Simulation summary

When Mn$_{2}$Pd$_{2}$PtCu$_{2}$ (No. 12) is calculated with r²SCAN, the Bader partial charge averaged over Mn sites is 0.91 e, the Bader partial charge averaged over Pd sites is -0.49 e, the Bader partial charge averaged over Pt sites is -0.96 e and the Bader partial charge averaged over Cu sites is 0.06 e.
When K$_{2}$Y$_{4}$Sn$_{2}$S$_{11}$ (No. 130) is calculated with r2SCAN+rVV10, the Bader partial charge averaged over K sites is 0.86 e, the Bader partial charge averaged over Y sites is 2.03 e, the Bader partial charge averaged over Sn sites is 1.60 e and the Bader partial charge averaged over S sites is -1.18 e.
We ran r²SCAN on Sc$_{4}$CBi$_{2}$N (No. 164) and found that its Bader partial charge averaged over Sc sites is 1.59 e, its Bader partial charge averaged over C sites is -2.30 e, its Bader partial charge averaged over Bi sites is -0.97 e and its Bader partial charge averaged over N sites is -2.11 e.
When BaSr$_{2}$CaCu (No. 123) is calculated with r²SCAN, the Bader partial charge averaged over Ba sites is 0.85 e, the Bader partial charge averaged over Sr sites is 1.02 e, the Bader partial charge averaged over Ca sites is -0.97 e and the Bader partial charge averaged over Cu sites is -1.91 e.
We ran r²SCAN on HfNb$_{5}$Mo$_{4}$ (No. 123) and found that its Bader partial charge averaged over Hf sites is 0.60 e, its Bader partial charge averaged over Nb sites is 0.36 e and its Bader partial charge averaged over Mo sites is -0.60 e.
We ran r²SCAN on CaPdCd$_{2}$ (No. 62) and found that its Bader partial charge averaged over Ca sites is 1.38 e, its Bader partial charge averaged over Pd sites is -1.00 e and its Bader partial charge averaged over Cd sites is -0.19 e.
When BaIr$_{2}$GeB (No. 107) is calculated with r²SCAN, the Bader partial charge averaged over Ba sites is 1.29 e, the Bader partial charge averaged over Ir sites is -0.66 e, the Bader partial charge averaged over Ge sites is 0.03 e and the Bader partial charge averaged over B sites is 0.00 e.
We ran r²SCAN on Ca$_{2}$Pd$_{2}$Sb (No. 15) and found that its Bader partial charge averaged over Ca sites is 1.38 e, its Bader partial charge averaged over Pd sites is -1.01 e and its Bader partial charge averaged over Sb sites is -0.74 e.
When Sr$_{8}$RhPdAu$_{2}$ (No. 10) is calculated with r²SCAN, the Bader partial charge averaged over Sr sites is 1.14 e, the Bader partial charge averaged over Rh sites is -2.68 e, the Bader partial charge averaged over Pd sites is -2.25 e and the Bader partial charge averaged over Au sites is -2.10 e.
When ordered Ba$_{0.75}$Ca$_{0.25}$Te (No. 13) is calculated with r2SCAN+rVV10, the Bader partial charge averaged over Ba sites is 1.40 e, the Bader partial charge averaged over Ca sites is 1.51 e and the Bader partial charge averaged over Te sites is -1.43 e.
When MnRhAs2 (P-3m1) is calculated with r²SCAN, the Bader partial charge averaged over Mn sites is 0.96 e, the Bader partial charge averaged over Rh sites is -0.19 e and the Bader partial charge averaged over As sites is -0.39 e.
We ran r²SCAN on Hf3TaN (Pmn21) and found that its Bader partial charge averaged over Hf sites is 0.99 e, its Bader partial charge averaged over Ta sites is -1.03 e and its Bader partial charge averaged over N sites is -1.95 e.
We ran r2SCAN+U on Co3V(PO4)4 (Pm) and found that its Bader partial charge averaged over Co sites is 1.72 e, its Bader partial charge averaged over V sites is 2.28 e, its Bader partial charge averaged over P sites is 3.87 e and its Bader partial charge averaged over O sites is -1.43 e.
When ordered SrGe$_{0.5}$Si$_{0.5}$ (No. 11) is calculated with r²SCAN, the Bader partial charge averaged over Sr sites is 1.30 e, the Bader partial charge averaged over Ge sites is -1.35 e and the Bader partial charge averaged over Si sites is -1.25 e.
When NaMnI$_{4}$ (No. 12) is calculated with r2SCAN+U+rVV10, the Bader partial charge averaged over Na sites is 0.85 e, the Bader partial charge averaged over Mn sites is 1.21 e and the Bader partial charge averaged over I sites is -0.52 e.
When TiW (No. 11) is calculated with r²SCAN, the Bader partial charge averaged over Ti sites is 1.03 e and the Bader partial charge averaged over W sites is -1.03 e.
When ScMn$_{6}$Ge$_{6}$ (No. 191) is calculated with r²SCAN, the Bader partial charge averaged over Sc sites is 1.56 e, the Bader partial charge averaged over Mn sites is 0.26 e and the Bader partial charge averaged over Ge sites is -0.52 e.
When Ta2PtCu (Pmm2) is calculated with r²SCAN, the Bader partial charge averaged over Ta sites is 0.80 e, the Bader partial charge averaged over Pt sites is -1.26 e and the Bader partial charge averaged over Cu sites is -0.34 e.
When Y$_{3}$MgPd$_{12}$ (No. 123) is calculated with r²SCAN, the Bader partial charge averaged over Y sites is 1.74 e, the Bader partial charge averaged over Mg sites is 1.61 e and the Bader partial charge averaged over Pd sites is -0.57 e.
When Rb$_{2}$PbCr$_{2}$O$_{8}$ (No. 166) is calculated with r²SCAN, the Bader partial charge averaged over Rb sites is 0.89 e, the Bader partial charge averaged over Pb sites is 1.59 e, the Bader partial charge averaged over Cr sites is 2.17 e and the Bader partial charge averaged over O sites is -0.96 e.
We ran r²SCAN on Hf$_{2}$MnPd$_{9}$ (No. 123) and found that its Bader partial charge averaged over Hf sites is 1.85 e, its Bader partial charge averaged over Mn sites is 0.93 e and its Bader partial charge averaged over Pd sites is -0.51 e.
When Cu$_{2}$O$_{3}$ (No. 206) is calculated with r²SCAN, the Bader partial charge averaged over Cu sites is 1.38 e and the Bader partial charge averaged over O sites is -0.92 e.
When Pd$_{2}$CuZn$_{8}$ (No. 2) is calculated with r²SCAN, the Bader partial charge averaged over Pd sites is -0.68 e, the Bader partial charge averaged over Cu sites is -0.11 e and the Bader partial charge averaged over Zn sites is 0.18 e.
We ran r²SCAN on K$_{2}$AgRhF$_{6}$ (No. 225) and found that its Bader partial charge averaged over K sites is 0.92 e, its Bader partial charge averaged over Ag sites is 0.87 e, its Bader partial charge averaged over Rh sites is 1.60 e and its Bader partial charge averaged over F sites is -0.72 e.